Computed values

Formula	Symmetry	Method	Result
V6CoSn intermetallic	Pm-3, no. 200	DFT-r2SCAN	ωp 2.18 eV; rms electron group velocity at EF 1.48 ×10⁵ m/s; bulk resistivity × electron mean free path 17.9 ×10⁻¹⁶ Ω m²
Sr2TmReO6 (strontium thulium rhenium oxide)	Fm-3m, no. 225	DFT-r2SCAN	ωp 2.04 eV; rms electron group velocity at EF 2.62 ×10⁵ m/s; bulk resistivity × electron mean free path 32.1 ×10⁻¹⁶ Ω m²; current spin polarization 100 %